DFT results

Fe<sub>3</sub>Al<sub>2</sub>Si<sub>4</sub> (Cmcm)
functional: r2SCAN + spin-orbit coupling
remark: The undoped crystal's own electrons and holes change the coefficient by 10 μV/K or more up to 10²¹ per cm³ at 300 K, up to 10²¹ at 600 K and up to 10²¹ at 900 K, and the second set's often at heavier doping and lower temperature too. Those values hang on the overlap, and on giving electrons and holes the same relaxation time
undoped conductivity over relaxation time (c, 300 K): 22 ×10¹⁸ per Ω m s
undoped conductivity over relaxation time (c, 600 K): 23 ×10¹⁸ per Ω m s
undoped conductivity over relaxation time (c, 900 K): 25 ×10¹⁸ per Ω m s

Zn<sub>2</sub>Sn<sub>2</sub>SbAs<sub>3</sub> (C2)
functional: r2SCAN + spin-orbit coupling
remark: The undoped crystal's own electrons and holes change the coefficient by 10 μV/K or more up to 10¹⁸ per cm³ at 300 K, up to 10¹⁹ at 600 K and up to 10¹⁹ at 900 K, and the second set's often at heavier doping and lower temperature too. Those values, of which some even have their sign reversed, hang on the gap, and on giving electrons and holes the same relaxation time. r2SCAN usually makes a gap too narrow. HSE06 gives these bands a gap of 0.46 eV
undoped conductivity over relaxation time (300 K): 0.098 ×10¹⁸ per Ω m s
undoped conductivity over relaxation time (600 K): 0.54 ×10¹⁸ per Ω m s
undoped conductivity over relaxation time (900 K): 1.3 ×10¹⁸ per Ω m s

Ag<sub>2</sub>MgGeS<sub>4</sub> (Pmn2<sub>1</sub>)
functional: r2SCAN + spin-orbit coupling
undoped conductivity over relaxation time (a, 900 K): 0.00069 ×10¹⁸ per Ω m s
undoped conductivity over relaxation time (b, 900 K): 0.00044 ×10¹⁸ per Ω m s
undoped conductivity over relaxation time (c, 900 K): 0.00048 ×10¹⁸ per Ω m s

Nd2Ti2O5S2 (I4/mmm)
functional: r2SCAN + spin-orbit coupling
remark: The undoped crystal's own electrons and holes change the coefficient by 10 μV/K or more up to 10¹⁸ per cm³ at 900 K, and the second set's often at heavier doping and lower temperature too. Those values hang on the gap, and on giving electrons and holes the same relaxation time. r2SCAN usually makes a gap too narrow. In the DFT code and without spin-orbit coupling, HSE06 gives these bands a gap of 2.02 eV
undoped conductivity over relaxation time (a, 600 K): 0.00024 ×10¹⁸ per Ω m s
undoped conductivity over relaxation time (a, 900 K): 0.014 ×10¹⁸ per Ω m s
undoped conductivity over relaxation time (c, 600 K): 1.5e-06 ×10¹⁸ per Ω m s
undoped conductivity over relaxation time (c, 900 K): 0.00021 ×10¹⁸ per Ω m s

HfS<sub>2</sub> (R-3m)
functional: HSE06 + spin-orbit coupling
undoped conductivity over relaxation time (900 K): 0.00035 ×10¹⁸ per Ω m s

La<sub>2</sub>BiCuS<sub>5</sub> (Pnma)
functional: r2SCAN + spin-orbit coupling
remark: The undoped crystal's own electrons and holes change the coefficient by 10 μV/K or more up to 10¹⁸ per cm³ at 900 K, and the second set's often at heavier doping and lower temperature too. Those values hang on the gap, and on giving electrons and holes the same relaxation time. r2SCAN usually makes a gap too narrow. HSE06 gives these bands a gap of 1.56 eV
undoped conductivity over relaxation time (a, 600 K): 0.00010 ×10¹⁸ per Ω m s
undoped conductivity over relaxation time (a, 900 K): 0.0059 ×10¹⁸ per Ω m s
undoped conductivity over relaxation time (b, 600 K): 0.00018 ×10¹⁸ per Ω m s
undoped conductivity over relaxation time (b, 900 K): 0.013 ×10¹⁸ per Ω m s
undoped conductivity over relaxation time (c, 600 K): 4.1e-05 ×10¹⁸ per Ω m s
undoped conductivity over relaxation time (c, 900 K): 0.0022 ×10¹⁸ per Ω m s

Ag<sub>2</sub>Se (P2<sub>1</sub>2<sub>1</sub>2<sub>1</sub>)
functional: r2SCAN + spin-orbit coupling
remark: The undoped crystal's own electrons and holes change the coefficient by 10 μV/K or more up to 10²⁰ per cm³ at 300 K, up to 10²⁰ at 600 K and up to 10²¹ at 900 K, and the second set's often at heavier doping and lower temperature too. Those values, of which some even have their sign reversed, hang on the overlap, and on giving electrons and holes the same relaxation time. r2SCAN can close a real gap. HSE06 gives these bands no gap
undoped conductivity over relaxation time (a, 300 K): 2.5 ×10¹⁸ per Ω m s
undoped conductivity over relaxation time (a, 600 K): 4.2 ×10¹⁸ per Ω m s
undoped conductivity over relaxation time (a, 900 K): 6.6 ×10¹⁸ per Ω m s
undoped conductivity over relaxation time (b, 300 K): 3.0 ×10¹⁸ per Ω m s
undoped conductivity over relaxation time (b, 600 K): 6.1 ×10¹⁸ per Ω m s
undoped conductivity over relaxation time (b, 900 K): 9.6 ×10¹⁸ per Ω m s

Mg<sub>3</sub>PN (P4/mbm)
functional: r2SCAN + spin-orbit coupling
undoped conductivity over relaxation time (a, 900 K): 2.8e-05 ×10¹⁸ per Ω m s
undoped conductivity over relaxation time (c, 900 K): 4.3e-05 ×10¹⁸ per Ω m s

Mg4GeSi (P4/mmm)
functional: HSE06 + spin-orbit coupling
undoped conductivity over relaxation time (a, 300 K): 0.00068 ×10¹⁸ per Ω m s
undoped conductivity over relaxation time (a, 600 K): 0.11 ×10¹⁸ per Ω m s
undoped conductivity over relaxation time (a, 900 K): 0.83 ×10¹⁸ per Ω m s
undoped conductivity over relaxation time (c, 300 K): 0.00089 ×10¹⁸ per Ω m s
undoped conductivity over relaxation time (c, 600 K): 0.13 ×10¹⁸ per Ω m s
undoped conductivity over relaxation time (c, 900 K): 0.89 ×10¹⁸ per Ω m s

La<sub>2</sub>ZrS<sub>5</sub> (Pnma)
functional: HSE06 + spin-orbit coupling
undoped conductivity over relaxation time (900 K): 3.7e-05 ×10¹⁸ per Ω m s

rocksalt CdSe
functional: HSE06 + spin-orbit coupling
undoped conductivity over relaxation time (300 K): 0.026 ×10¹⁸ per Ω m s
undoped conductivity over relaxation time (600 K): 1.2 ×10¹⁸ per Ω m s
undoped conductivity over relaxation time (900 K): 5.3 ×10¹⁸ per Ω m s

Ca<sub>4</sub>Cu<sub>3</sub>Zn<sub>2</sub>P<sub>5</sub> (P6<sub>3</sub>/mmc)
functional: r2SCAN + spin-orbit coupling
remark: The undoped crystal's own electrons and holes change the coefficient by 10 μV/K or more up to 10¹⁹ per cm³ at 300 K, up to 10¹⁹ at 600 K and up to 10²⁰ at 900 K, and the second set's often at heavier doping and lower temperature too. Those values hang on the gap, and on giving electrons and holes the same relaxation time. r2SCAN usually makes a gap too narrow. HSE06 gives these bands a gap of 0.59 eV
undoped conductivity over relaxation time (300 K): 0.56 ×10¹⁸ per Ω m s
undoped conductivity over relaxation time (600 K): 3.2 ×10¹⁸ per Ω m s
undoped conductivity over relaxation time (900 K): 6.9 ×10¹⁸ per Ω m s